With HSE, we obtain for AuCu (Pm-3m) a density of states N(E) averaged over approximately EF ± 0.2 eV of 0.230 states/eV per atom and an average electron speed at the Fermi level of 15.47 10⁵ m/s. With TPSS, we obtain for monoclinic BiKO₂(100) surface (C2/c) (d_slab = 12.8 Å) an ionization potential (IP) of 5.07 eV. Calculations on double perovskite MoNiBa₂O₆ (Fm-3m) with MACE-MPA-0 (machine-learned potential) yield a longitudinal wave speed cL in a polycrystal of 5.604 km/s, a transverse wave speed cT in a polycrystalline solid of 3.127 km/s and a ΘD (elastic) of 432.8 K. With HSE, we obtain for hexagonal CuPdLa₂Ge₂(11-20) surface (P-6m2) (d_slab = 8.6 Å) a calculated band gap of 0.00 eV. With GGA-PBEsol, we obtain for Ga substituting for Ge (site 3 of 4) in a sheet of Ge4SSe3 (1 in 16) a work function Φ of 4.37 eV. Calculations on nickel incorporated on the mercury sublattice (Ni_Hg) in zinc-blende HgSe (F-43m) (1 of 16 replaced) with r²SCAN yield a total spin moment per cell of 2.074 Bohr magnetons and a largest atomic spin magnetic moment of 1.256 Bohr magnetons. With PET-OMat-S (machine-learned potential), we obtain for tetragonal WZr₂Si₂ (P4/mbm) a volume per atom of 17.1 Å^3/atom. With HSE, we obtain for cubic RhPS (P2₁3) a threshold energy for strong absorption (10 per micrometer) of 2.720 eV, a 589 nm reflectivity of 35.96 %, a refractive index at 589 nm of 3.995, an absorption index k at 589 nm of 0.000, a refractive index at 193 nm of 2.095 and an absorption index k at 193 nm of 2.170. With r²SCAN+D3(BJ), we obtain for Al6PAs5 (Cm) a calculated band gap of 1.80 eV. Calculations on rhombohedral VZr₃S₈ (R-3m) with PBEsol+SOC yield a net spin moment of 0.08 μ_B/atom. Experiment gives undoped OsP4 (h, triclinic, P-1) a band gap of 0.6 eV (powder, 450 to 500 K, thermal gap, twice the resistivity activation energy, resistivity vs temperature). With revM06, we obtain for S substituting for P (site 4 of 6) in beta-OsP4 (P-1) (1 in 36) (remark: doubtful) a calculated widest gap in the density of states around EF of 2.490 eV. With vdW-DF3-opt2, we obtain for rhombohedral Pt₄B (R-3m) (remark: doubtful: it includes the strain energy of another functional's geometry) a ΔHf of -0.13 eV per atom. Calculations on zirconium incorporated on the scandium sublattice (Zr_Sc) in trigonal Ni₂ScP₂ (P-3m1) (1 of 6 replaced) with GGA-PBEsol yield a ΔE_sub of -0.14 eV. With rev-vdW-DF2, we obtain for a neutral Ir vacancy in TaIrCoAl (R3m) (32-atom cell) a calculated HOMO-LUMO energy gap ΔEHL of 0.000 eV. With GGA-PBEsol, we obtain for a neutral Pd-on-Y antisite (site 1 of 2) in Y3Pd12In (P4/mmm) (32-atom cell, from the pure elements) a ΔEf of 3.63 eV. Calculations on orthorhombic AlInAsSb(110) surface (Pmn2₁) (d_slab = 7.5 Å) with HSE yield a calculated min. direct gap of 1.782 eV. Calculations on a neutral selenium interstitial (Seᵢ) in monoclinic Mo₂TaS₃Se₃ (Cm) (calculated in a cell of 27 atoms) with DFT-LDA yield a density of states N(E) averaged over approximately EF ± 0.4 eV of 0.233 states/eV per atom. With GGA-PBEsol, we obtain for tetragonal Sc₄CS₃ (I4/mmm) an incompressibility of 115 GPa. With HSE, we obtain for P substituting for Se (site 4 of 5) in Ge7SSe5Te (Cm) (1 in 15) a calculated widest gap in the density of states around EF of 0.274 eV and a calculated HOMO-LUMO energy gap ΔEHL of 0.000 eV. Calculations on trigonal LaSr₂Te₃ (P-3m1) with vdW-DF yield a density of states N(E) averaged over approximately EF ± 0.2 eV of 0.386 states/eV per atom. With r²SCAN+SOC, we obtain for nitrogen incorporated on the carbon sublattice (N_C) (next to 3 Ta and 3 Ti) in trigonal Ti₂TaC₃ (P-3m1) (1 of 12 replaced) a ΔE_sub of -1.38 eV. With r²SCAN, we obtain for a neutral oxygen vacancy (V_O) (next to 3 Cr and 1 Mn) in rhombohedral FeCr₃Mn₂O₈ (R-3m) (calculated in a cell of 28 atoms) an average outward relaxation of the first-neighbor shell around the defect of -0.067 angstrom and a maximum displacement of a host atom from its unrelaxed position of 0.202 angstrom. Calculations on the (010) surface of Ga3AlSeTe5 (Cm) (4.1 Å film) with r²SCAN+rVV10 yield an electron affinity χ of 3.86 eV. With GGA-PBEsol, we obtain for tetragonal Cu₃CoTi₄(100) surface (I4mm) (d_slab = 10.7 Å) a work function Φ of 4.31 eV.